1. BaZnAl2 [R-3m]: r²SCAN formation energy -0.20 eV/atom